When intermetallic Y3ScCu4 [Im-3m, #229] (+3% biaxial strain in the (001) plane) is calculated with GGA-PBE (remark: doubtful), the strain energy per atom is 12.85 meV atom⁻¹.